monoclinic Ba₂S₂Se₂Si (P2₁/m, No. 11) was studied in r2SCAN+rVV10, where its mean Bader charge (Ba) equals 1.50 e, its mean Bader charge (Si) equals 2.48 e, its mean Bader charge (Se) equals -1.32 e and its mean Bader charge (S) equals -1.42 e.
Within r2SCAN+U, monoclinic SrNi₂(AsO₄)₂·2H₂O (C2/m, No. 12) is found to have a quadrupole coupling size (Ni) of 9.26 MHz, a highest NQR line (Ni) of 4.98 MHz, a field gradient Vzz (As) of 3.44 ×10²¹ V/m², a field gradient's asymmetry (As) of 0.78, a quadrupole coupling size (As) of 25.8 MHz and a highest NQR line (As) of 14.2 MHz.
tetragonal AgIn₃Zr₄ (I4/mmm, No. 139) was studied in r2SCAN meta-GGA, where its states at the Fermi level equals 0.84 per eV per atom.
Within r2SCAN+rVV10, C26H18F8N4O8 (P-1) is found to have a mean Bader basin volume (C) of 8.2 Å³, a mean Bader basin volume (H) of 4.8 Å³, a mean Bader basin volume (O) of 16.8 Å³, a mean Bader basin volume (N) of 12.0 Å³ and a mean Bader basin volume (F) of 14.4 Å³.
Within r2SCAN meta-GGA, Mg3RhGa (Pmmn) is found to have a field gradient Vzz (Rh) of 2.90 ×10²¹ V/m², a field gradient's asymmetry (Rh) of 0.86, a field gradient Vzz (Ga) of -8.80 ×10²¹ V/m², a field gradient's asymmetry (Ga) of 0.83, a quadrupole coupling size (Ga) of 36.4 MHz and a highest NQR line (Ga) of 20.2 MHz.
Within r2SCAN meta-GGA, rhombohedral Al₃Ca₂Si (R3̄m, No. 166) is found to have a unscreened plasma energy of free electrons of 4.98 eV, a least unscreened plasma energy over polarisations of 4.70 eV, a lowest plasmon of 13.90 eV, a plasmonic quality −ε1/ε2 at 633 nm of 0.28, a sunlight absorbed by an opaque piece of 38 % and a daylight through a 10 nm film of 21 %.
Cu3MoO5(SO4) (Pnma) was studied in r2SCAN+U, where its computed least direct gap equals 2.15 eV.
trigonal As₄Cu₄Sr₃ (P3̄m1, No. 164) was studied in r2SCAN meta-GGA, where its permittivity at 633 nm (ε1) equals 12 and its permittivity at 633 nm (ε2) equals 8.4.
orthorhombic LaMg₃Y (Imma, No. 74) was studied in r2SCAN meta-GGA, where its net magnetic moment equals 0.04 μB per atom.
rhombohedral CaLaNiSi (R3m, No. 160) was studied in r2SCAN+rVV10 (remark: metallic, and in good metals electrons carry most of the heat), where its bulk over shear modulus equals 2.60, its longitudinal sound speed equals 3.56 km/s, its transverse sound speed equals 1.80 km/s, its mean sound speed equals 2.01 km/s, its Debye temperature equals 200 K and its minimum lattice thermal conductivity equals 0.44 W/(m K).
Within r2SCAN meta-GGA, LaScNi2Sn2 (P-3m1) (remark: metallic, and in good metals electrons carry most of the heat) is found to have an electronic thermal conductivity by Wiedemann Franz at 300 K of 25 W/(m K), a bulk over shear modulus of 1.90, a longitudinal sound speed of 4.71 km/s, a transverse sound speed of 2.62 km/s, a mean sound speed of 2.91 km/s, a Debye temperature of 315 K and a minimum lattice thermal conductivity of 0.73 W/(m K).
Within r2SCAN meta-GGA, Ba2Sr3Al6 (P-6m2) is found to have a field gradient Vzz (Ba) of -3.05 ×10²¹ V/m², a field gradient's asymmetry (Ba) of 0.00, a quadrupole coupling size (Ba) of 17.4 MHz and a highest NQR line (Ba) of 8.70 MHz.